{"compound": "CH3CH(CH3)NC(CH3)N adsorbed on Co/Si-terminated CoSi(100)", "method": "rev-vdW-DF2", "shortest N-Si distance (adsorbate N, surface Si) [Å]": 1.75, "shortest N-Co distance (adsorbate N, surface Co) [Å]": 1.94, "largest C-C bond length inside the adsorbate [Å]": 1.53, "longest C–N bond in the adsorbed species [Å]": 1.48}